Simulation summary

## tetragonal Ti2CN (#141), osmium on the nitrogen site (OsN), atomically ordered alloy
r2SCAN meta-GGA results
Os Bader charge: -1.04 e
local magnetic moment on Os: 0 Bohr magnetons
defect relaxation volume: 17.6 Å³
nearest Os–Ti separation: 2.20 Å
nearest Os–C separation: 2.32 Å
nearest Os–N separation: 2.55 Å

## Nb2N (P-31m), Os migration by the interstitial mechanism
r2SCAN meta-GGA results
Bader charge on Os at the saddle point: -1.29 e
Os magnetic moment at the saddle point: 0 Bohr magnetons
V_rel (saddle point): 18.1 Å³
shortest Os–Nb separation in the transition-state geometry: 2.23 Å
shortest Os–N separation in the transition-state geometry: 2.80 Å